At the r2SCAN meta-GGA level, a tetragonal FeNaS2(101) slab (I-42d, #122) (remark: may be polar) shows a γ_surf of 0.63 J m⁻².
At the r2SCAN meta-GGA level, a trigonal COs3Tc2(0001) slab (P-3m1, #164) shows a γ_surf of 3.16 J m⁻².
At the DFT (PBEsol) level, a rhombohedral GaS3Y4(01-15) slab (R-3m, #166) shows a γ_surf of 0.97 J m⁻².
At the r2SCAN meta-GGA level, the (01-13) surface of InGaAlBiSb2 (P3m1) shows a γ_surf of 0.52 J m⁻².
According to r²SCAN+rVV10, a tetragonal Cd5Li6Sb4Sn(210) slab (I-4, #82) has a γ_surf of 0.55 J m⁻².
At the r2SCAN meta-GGA level, a rhombohedral SSeSn2(21-34) slab (R3m, #160) shows a γ_surf of 0.20 J m⁻².
At the r2SCAN meta-GGA level, the (011) surface of TlNO3-III (Pnma) shows a γ_surf of 0.17 J m⁻².
At the r²SCAN+rVV10 level, a monoclinic I3NbTe(10-1) slab (P2/c, #13) shows a γ_surf of 0.24 J m⁻².